At the r2SCAN+rVV10 level, an orthorhombic MoP$_{2}$ (111)/orthorhombic Sb$_{2}$S$_{3}$ (100) stack (remark: this method failed a lab check: work of separation) shows a work per unit area to separate the interface into two free surfaces of 0.646 J m-2.

According to r2SCAN+rVV10, a trigonal Ta$_{2}$C (0001)/cubic Li$_{2}$AgSb (110) stack (remark: this method failed a lab check: work of separation) has a work per unit area to separate the interface into two free surfaces of 2.69 J m-2.

According to r2SCAN+rVV10, a cubic TiRu (100)/cubic LuS (100) stack has a work per unit area to separate the interface into two free surfaces of 2.76 J m-2, a shortest nearest-neighbor distance across the interface of 2.36 Å and a ΔΦ (TiRu relative to LuS) of 1.56 eV.

At the r2SCAN+rVV10 level, a film of Sb (0001) on β-gallia-structured Al$_{2}$O$_{3}$ (100) (remark: this method failed a lab check: a work of adhesion's change between two substrates) shows a reversible work per unit area to separate the interface into two free surfaces of 0.260 J m-2, an interfacial work of adhesion (bounded above by 2γ of the metal) of 0.261 J m-2 and an equilibrium wetting angle θ$_{eq}$ of 97.6 degrees.

According to r2SCAN+rVV10, a cubic PbS (110)/orthorhombic Sr$_{2}$SnS$_{4}$ (100) stack has a work per unit area to separate the interface into two free surfaces of 0.632 J m-2, a shortest nearest-neighbor distance across the interface of 2.86 Å and an interface dipole Δ of 0.964 eV.

According to r2SCAN+rVV10, Pbca HfO2(011) on P3121 GaPO4(10-10) has a work per unit area to separate the interface into two free surfaces of 1.29 J m-2, a shortest nearest-neighbor distance across the interface of 1.77 Å and an interface dipole Δ of -0.984 eV.

According to r2SCAN+rVV10, a tetragonal HfSiS (001)/tetragonal Sn (100) stack has a work per unit area to separate the interface into two free surfaces of 0.460 J m-2, a shortest nearest-neighbor distance across the interface of 2.95 Å and a ΔΦ (HfSiS relative to Sn) of 0.613 eV.

At the r2SCAN+rVV10 level, a tetragonal AgAlS$_{2}$ (101)/cubic BaF$_{2}$ (110) stack shows a work per unit area to separate the interface into two free surfaces of 0.824 J m-2, a shortest nearest-neighbor distance across the interface of 1.71 Å and an interface dipole Δ of 2.23 eV.

At the r2SCAN+rVV10 level, a cubic HfW$_{2}$ (111)/rhombohedral CsICl$_{2}$ (01$\bar{1}$2) stack (remark: this method failed a lab check: work of separation) shows a work per unit area to separate the interface into two free surfaces of 2.62 J m-2.

According to r2SCAN+rVV10, Pnma PrScO3(101) on Cmcm AgCuS(010) has a work per unit area to separate the interface into two free surfaces of 1.16 J m-2, a shortest nearest-neighbor distance across the interface of 1.82 Å and an interface dipole Δ of -2.01 eV.

At the r2SCAN+rVV10 level, Pmc21 ScAlN2(010) [wurtzite (10-10)] on Pn-3m Cu2O(110) shows a work per unit area to separate the interface into two free surfaces of 2.20 J m-2, a shortest nearest-neighbor distance across the interface of 1.78 Å and an interface dipole Δ of -1.07 eV.

At the r2SCAN+rVV10 level, Pm-3m LiTl(110) on Im-3m Ta(110) shows a work per unit area to separate the interface into two free surfaces of 2.31 J m-2, a shortest nearest-neighbor distance across the interface of 2.86 Å and a ΔΦ (LiTl relative to Ta) of -1.31 eV.

According to r2SCAN+rVV10, a tetragonal NbAs (103)/fcc Rh (111) stack has a work per unit area to separate the interface into two free surfaces of 3.75 J m-2, a shortest nearest-neighbor distance across the interface of 2.35 Å and a ΔΦ (NbAs relative to Rh) of -0.321 eV.

At the r2SCAN+rVV10 level, an α-Pt$_{2}$Si (112)/trigonal SrZn$_{2}$As$_{2}$ (10$\bar{1}$1) stack (remark: this method failed a lab check: work of separation) shows a work per unit area to separate the interface into two free surfaces of 1.28 J m-2.

At the r2SCAN+rVV10 level, a hexagonal MoTe$_{2}$ (0001)/orthorhombic MgTe$_{2}$O$_{5}$ (010) stack shows a work per unit area to separate the interface into two free surfaces of 0.348 J m-2, a shortest nearest-neighbor distance across the interface of 3.16 Å and an interface dipole Δ of -0.202 eV.

At the r2SCAN+rVV10 level, a rhombohedral Ni$_{3}$S$_{2}$ (10$\bar{1}$1)/tetragonal NbPd$_{3}$ (001) stack shows a work per unit area to separate the interface into two free surfaces of 3.31 J m-2, a shortest nearest-neighbor distance across the interface of 2.37 Å and a ΔΦ (Ni$_{3}$S$_{2}$ relative to NbPd$_{3}$) of -0.0694 eV.